With RPBE ΔSCF on r2SCAN+rVV10 geometries, we obtain for a surface Ru atom (bonded to 9 Ru, and to N of the adsorbate; 0.1 Å above the adsorbate-free surface's top heavy atom; one of 2 alike) beside intact adsorbed Ta(NMe2)5 on clean Ru(0001) (coverage 0.99 per nm²) (remark: its lab check passed, but had no case like this; at best metastable, as a reacted form is lower) a BE(Ru 3d5/2) relative to the Fermi edge with single-line experimental calibration of 279.79 eV and a ΔE_B(Ru 3d5/2) relative to the substrate line of -0.20 eV. Calculations on a sodium substitutional on zinc in IGZO (space group R3m) with DD-RSH-CAM (remark: a lower state may be missing; this method missed its lab check on levels) yield an emission bandwidth at room temperature for electron capture by a center of charge 0 of 0.69 eV. Calculations on gaseous Al(OSiH3) (name: (siloxo)aluminium) with ωB97X-D3(BJ) yield a R_Al–O of 1.697 Å. Calculations on the gas-phase dissociation BCl2(OEt) → BCl(OEt) + Cl with PBE0-D3(BJ)//ωB97X-D3(BJ) (remark: not checked against measurements) yield a bond dissociation energy D_0 of 5.07 eV. With ωB97M-V/SMD//B3LYP-D4 with no outer waters, we obtain for [CuF(H2O)5]⁺ dissolved in water (octahedral, doublet) a copper–fluorine Wiberg bond order (WBO) of 0.27, a smallest WBI between Cu and a coordinated water molecule of 0.07 and a largest Wiberg index between copper and any aqua ligand of 0.16. Calculations on CH3N(CH)CH2* → CH3N(CH)CH* + H* on Mo(110) with harmonic transition-state theory on RPBE//rev-vdW-DF2 yield a log10(k_f/s⁻¹) at 200 °C of 8.7, a log10(k_f/s⁻¹) at 300 °C of 9.5, a log10(k_f/s⁻¹) at 400 °C of 10.0 and a log₁₀(k_−1/s⁻¹), reverse step, per site with θ = 1 for each reacting adsorbate, T = 300 °C of 5.5. With RPBE//r2SCAN+rVV10, we obtain for the reaction S(g) → S(surface) on initially bare Cu(111), after adsorbing 1.5 S per nm² (0.66 nm² cell) (remark: r2SCAN+rVV10 missed its lab check) an integral reaction energy at this coverage, averaged from zero coverage of -3.83 eV. With optB88-vdW//r2SCAN+rVV10, we obtain for the reaction [C5H14NSi]* + AlCl3 → Cl* + [C5H14NSi]AlCl2* at a full inhibitor layer of (dimethylamino)trimethylsilane (bound by SiMe3(NMe2) → SiC5H14N* + ½ H2; 2.0 per nm²) on bare W(110) (1.48 nm² cell) (remark: not checked against measurements; other bonds change too) an energy change of reaction from isolated reactants to adsorbed products of -2.03 eV. With ωB97M-V/SMD//B3LYP-D4, we obtain for the first intermediate in the aqueous cleavage of the Si-N bond of Si(NH2)F2-N(SiH3)2 (a cluster model of silicon nitride) by HF2⁻ (3 further explicit waters, etchant at 1 mol/L, associative path; at this point: adduct) a Wiberg bond order between the central Si and the leaving N of 0.71, an intrinsic atomic orbital partial charge on the central silicon atom of 1.90 e and an IAO-derived partial atomic charge on the N being displaced of -1.33 e. With r2SCAN+rVV10, we obtain for the etch step (*Si)SiH2(OH) + HF(g) → *SiH + SiH2F(OH)(g) (HF breaking the last Si-Si back bond) on H-terminated Si(111) with one H per top-layer Si atom (1.15 nm² cell) a change in zero-point energy from the adsorbed state to the transition state of -0.12 eV, a ZPE(TS) − ZPE(separated reactants) of -0.03 eV, a zero-point correction to the adsorption energy before reaction of 0.08 eV and a ΔE_ZPE for the reaction, from isolated reactants to isolated products of 0.02 eV. With r2SCAN+rVV10, we obtain for Cr-for-S substitution in a freestanding 2H-phase WS2 monolayer (remark: such values missed their lab check) a (0/+) thermodynamic transition level above the valence band edge of 0.35 eV, a (0/+) thermodynamic transition level below the conduction band edge of 1.63 eV, a Fermi-level position of the +1/0 charge-state transition, with the vacuum level as zero of -5.61 eV, a (-/0) thermodynamic transition level above the valence band edge of 1.45 eV, a (-/0) thermodynamic transition level below the conduction band edge of 0.52 eV and a Fermi-level position of the 0/-1 charge-state transition, with the vacuum level as zero of -4.50 eV. With HSE06 on r2SCAN geometries, we obtain for an O atom (bonded to 1 In and 3 Zn at 1.98 to 2.18 Å) in amorphous In-Ga-Zn oxide (In:Ga:Zn = 4:2:3) (defect-free, quenched sample 1) (remark: such values missed their lab check; a learned potential made the glass) a ¹⁷O NMR quadrupolar coupling parameter C_Q of -3.45 MHz. Calculations on the bcc W(110) / 3 atomic planes of Ta-terminated rock-salt TaN(111) / fcc Cu(111) junction (listed from the bottom up, matched at 10:9:12 surface cells, strained by up to 4.1%, each crystal's close-packed rows turned from the last one's by 0° then 29°) with PBEsol + Landauer transport (remark: the same calculation in r2SCAN missed its lab check on sharp joins of pure metals; an idealized interface) yield an area-normalized resistance of 2.57 fΩ m², an electron reflection coefficient R (mean), bottom W side incidence of 69.4 %, an electron reflection coefficient R (mean), top Cu side incidence of 74.7 % and a Landauer conductance per unit area of 0.2806 ×10¹⁵ S/m². Calculations on an N atom (bonded to 2 C and Hf, and to Hf of the surface; one of 2 alike) of intact adsorbed Hf(NEtMe)4 on bare (-111) surface of monoclinic HfO2 (coverage 0.76 per nm²) with r2SCAN+rVV10 yield a d(N–C) of 1.47 Å, a d(N–Hf) of 2.24 Å, a N–Hf bond length to the surface of 2.30 Å and a Δz above the uppermost heavy atom of the adsorbate-free surface of 1.4 Å. Calculations on a single N-for-O substitution in an amorphous oxide with cation composition In:Ga:Zn = 3:1:1 (charge -1, as a nitride ion, with N bonded to Ga at 1.84 Å, Ga at 1.85 Å, In at 2.14 Å) with r2SCAN meta-GGA (remark: a learned potential made the glass; in a larger cell the conduction band may take its electrons) yield an ω_max of the defect (harmonic, host fixed) of 748 cm-1 and a Bader charge of that N of -1.56 e. Calculations on a pair made of an oxygen substitutional on nitrogen and interstitial oxygen in beta-trisilicon tetranitride (space group P63/m) (charge -3, on the N site with 3 Si at 1.73 to 1.74 Å) with r2SCAN meta-GGA (remark: such values missed their lab check) yield an initial-state chemical shift of the nitrogen 1s binding energy for one atom 3.1 Å from the centre of the defect, referenced to the perfect lattice of -1.26 eV, a nitrogen 1s initial-state core-level shift (CLS) in binding energy with respect to the pristine crystal, for the one atom with the lower value among 2 inequivalent types 3.4 Å from the center of the defect of -1.90 eV and a N 1s BE(defective) − BE(pristine), initial state only, single atom, higher-valued of 2 kinds of site at 3.4 Å from the defect centre of -1.52 eV. With HSE06 hybrid DFT, we obtain for a boron-on-nitrogen antisite in c-boron nitride (in its lowest form at each charge) (remark: not checked against measurements) a relaxation volume at charge -1, Fermi level at the top of the valence band of 4.8 Å3, a ΔV_rel (q = -1, E_F = E_C) of 4.2 Å3, a rate of change of the formation energy with equibiaxial tensile strain in (001), charge -1, Fermi level at the top of the valence band of -187 meV/%, a strain sensitivity of the defect formation energy under [110] uniaxial tensile stress, signed minimum over orientations (q = -1, Fermi level at VBM) of -119 meV/% and a max ∂E_form/∂ε for [110] uniaxial stress, tension positive, maximum taken over orientations, charge state q = -1, ε_F = VBM of -70 meV/%. Calculations on the β-Mo2N(001) surface reaction MoNCl3(ad) + H(ad) → MoNCl2(ad) + HCl(ad) (Mo/N termination) with harmonic transition-state theory on rev-vdW-DF2 (remark: this method missed its lab check on barriers; the program warned about an electronic state; only an estimate, as no saddle converged) yield a lg(k_f/s⁻¹) at 200 °C, site-normalised, unit coverages of -11.0, a lg(k_f/s⁻¹) at 300 °C, site-normalised, unit coverages of -6.7, a lg(k_f/s⁻¹) at 400 °C, site-normalised, unit coverages of -3.6 and a log₁₀(k_−1/s⁻¹), reverse step, per site with θ = 1 for each reacting adsorbate, T = 300 °C of 10.9. Calculations on an O atom (in C3H7O2Si; bonded to C and Si) of the adsorbed product of the step O-SiMe2(NMe2)* + HCOOH → O-SiMe2(O2CH)* + HNMe2 (earlier: SiMe2(NMe2)2 binds at O-H and loses NMe2 as HNMe2) on (101)-oriented α-cristobalite SiO2 with a single-silanol surface concentration of 4.9 × 10¹⁴ cm⁻² (coverage 0.61 per nm²) with HSE06 ΔSCF on r2SCAN+rVV10 geometries (remark: its lab check passed, but had no case like this; the product may have lower forms) yield an O 1s core ionization energy (relative to the vacuum level of the surface with no adsorbate, calibrated using one experimental peak) of 539.54 eV and a ΔE_B(O 1s) relative to the substrate line of 1.58 eV. With ωB97M-V/SMD//B3LYP-D4, we obtain for the first transition state in the aqueous cleavage of the Ga-Sb bond of Ga(OH)2(H2O)-SbH2 (a cluster model of GaSb) by OH⁻ (3 further explicit waters, etchant at 1 mol/L, hydrolysis; at this point: Ga-O forms and Ga-Sb breaks) a Wiberg bond order between the central Ga and the leaving Sb of 0.30, an intrinsic atomic orbital partial charge on the central gallium atom of 1.24 e, an IAO-derived partial atomic charge on the Sb being displaced of -0.44 e and a WBI(Ga–O, forming) of 0.40. Calculations on the aqueous cleavage of the Si-O bond of Si(C3H7)(OH)2-OSiH3 (a cluster model of a low-k film or a silane's monolayer) by HF (3 further explicit waters, etchant at 1 mol/L, associative path) with ωB97M-V/SMD//B3LYP-D4 (remark: this method missed its lab check) yield a gas-phase electronic contribution to the activation free energy at 25 °C of 14.4 kJ/mol, a continuum solvation component of the Gibbs free energy barrier at 25 °C of -13.3 kJ/mol, a vibrational zero-point term in the activation Gibbs energy at T = 25 °C of 9.5 kJ/mol, a thermal enthalpy contribution to ΔG‡ at 25 °C of -1.6 kJ/mol and an entropic barrier −TΔS‡ at 25 °C of 55.6 kJ/mol. With LAK on r2SCAN geometries, we obtain for an O atom (bonded to 3 In and 1 Ga; 3.77 Å from the defect) at interstitial H (charge +1; as a hydroxyl; nearest metals Ga at 2.4 Å, Ga at 2.4 Å, In at 2.9 Å, In at 3.1 Å and Ga at 3.1 Å) in amorphous In-Ga-Zn oxide (In:Ga:Zn = 2:2:1) (remark: such values missed their lab check; a learned potential made the glass; the sign means little, as η is near 1) a ¹⁷O NMR quadrupolar coupling parameter C_Q of -2.87 MHz. With r2SCAN meta-GGA, we obtain for an O atom (bonded to 4 Zn; 3.05 Å from the defect) at an O vacancy (charge +2; the missing O was bonded to 4 Zn; nearest metals Zn at 2.1 Å, Zn at 2.5 Å, Zn at 2.6 Å, Zn at 2.7 Å and Zn at 3.7 Å) in amorphous indium-zinc oxide (1:5 In:Zn) (remark: such values missed their lab check; a learned potential made the glass; includes a lasting rearrangement of the glass) a ¹⁷O NMR quadrupolar coupling parameter C_Q of 1.97 MHz and a quadrupole asymmetry parameter η of 0.61. With RPBE//rev-vdW-DF2, we obtain for the conversion of surface-bound SiH4 to surface-bound SiH3 and one H adatom on Rh(111) with acac preadsorbed at an areal density of 1.3 nm⁻² (1.57 nm² cell, acac: acetylacetonate) (remark: not checked against measurements; it may split as it lands; a bond is so stretched that an adsorbate may be little more than its pieces; an adsorbed state may be short-lived) a ΔE of reaction with adsorbates at infinite separation of -2.00 eV.